Si(100)-2×1 with the dangling bond of every dimer atom saturated by one Cl, etch step (*Si)2(*SiCl)SnCl + HCl(g) → (*Si)(*SiCl)SnCl2 + *SiH (HCl breaking the Sn-Si back bond; Sn in place of the reacting Si atom), periodic slab with a lateral area of 1.18 nm² by transition-state theory on RPBE//r2SCAN+rVV10 (remark: r2SCAN+rVV10 missed its lab check on barriers; a higher saddle may lie on the way; a lower path may exist) => log10(r/s⁻¹) for barrier crossing per vacant site from the gas at 1 Torr and 25 °C -31.4, log10(r/s⁻¹) for barrier crossing per vacant site from the gas at 1 Torr and 250 °C -16.7, log10(r/s⁻¹) for barrier crossing per vacant site from the gas at 1 Torr and 600 °C -8.7
α-cristobalite SiO2(101) with 4.9 single silanols per nm², etch step (*CH2)(*O)2SiF + H(g) → (*O)2SiF• + *CH3 (H• breaking the Si-C back bond, from the C side; CH2 in place of one of the site's O neighbours), 1.63 nm² cell by transition-state theory on RPBE//r2SCAN+rVV10 (remark: r2SCAN+rVV10 missed its lab check on barriers; semilocal DFT tends to lower or remove radicals' barriers) => log10(rate/s⁻¹) per free site, from the gas at 1 Torr and 25 °C -17.6, log10(rate/s⁻¹) per free site, from the gas at 1 Torr and 250 °C -7.9, log10(rate/s⁻¹) per free site, from the gas at 1 Torr and 600 °C -2.7
clean Si(001)-(2×1), reaction Si2H6(g) → Si2H5* + H* (dissociative adsorption; Si2H5 goes to the Ge atom and H to the Si atom) at the two atoms of one dimer (bare Si and bare Ge), 2.36 nm² slab cell by transition-state theory on HSE06-D3(BJ)//r2SCAN+rVV10 (remark: r2SCAN+rVV10 missed its lab check on barriers) => log10(rate/s⁻¹) per free site from the gas at 1 Torr, 400 °C 4.3, log10(rate/s⁻¹) per free site from the gas at 1 Torr, 600 °C 3.6, log10(rate/s⁻¹) per free site from the gas at 1 Torr, 800 °C 3.2, log10(rate/s⁻¹) per free site from the gas at 1 Torr, 1000 °C 3.0, log k (base 10, s⁻¹) referenced to the adsorbed state, T = 400 °C 8.9, log k (base 10, s⁻¹) referenced to the adsorbed state, T = 600 °C 9.5
otherwise hydrogen-covered germanium (001)-(2×1) surface, reaction AsH3(g) → AsH2* + H* (dissociative adsorption) at the two atoms of one dimer (bare Ge and bare Ge), 2.56 nm² slab cell by transition-state theory on rev-vdW-DF2//r2SCAN+rVV10 (remark: r2SCAN+rVV10 missed its lab check on barriers) => log10(rate/s⁻¹) per free site from the gas at 1 Torr, 300 °C 1.5, log10(rate/s⁻¹) per free site from the gas at 1 Torr, 400 °C 1.7, log10(rate/s⁻¹) per free site from the gas at 1 Torr, 500 °C 1.8, log k (base 10, s⁻¹) referenced to the adsorbed state, T = 300 °C 7.1, log k (base 10, s⁻¹) referenced to the adsorbed state, T = 400 °C 7.9, log k (base 10, s⁻¹) referenced to the adsorbed state, T = 500 °C 8.5
β-Si3N4(0001) surface with 6.0 NH2 and 6.0 NH groups per nm², etch step (*N)2(*NH)Si(NH2) + H2O(g) → (*N)2(*NH)Si(OH) + NH3(g) (H2O replacing NH2), lateral cell area of 1.50 nm² by transition-state theory on RPBE//r2SCAN+rVV10 (remark: r2SCAN+rVV10 missed its lab check on barriers) => log10(rate/s⁻¹) per free site, from the gas at 1 Torr and 25 °C -27.2, log10(rate/s⁻¹) per free site, from the gas at 1 Torr and 250 °C -14.8, log10(rate/s⁻¹) per free site, from the gas at 1 Torr and 600 °C -8.2